When monoclinic MgV₄O₈ (Pm) is calculated with r2SCAN+U and HSE06, the largest longitudinal e is 1.10 C/m², the largest longitudinal d is 7.1 pC/N, the largest shear d is 14.0 pC/N, the size of hydrostatic d is 1.3 pC/N, the largest longitudinal g is 30.6 mV m/N and the largest thickness coupling k2 is 1.4 %.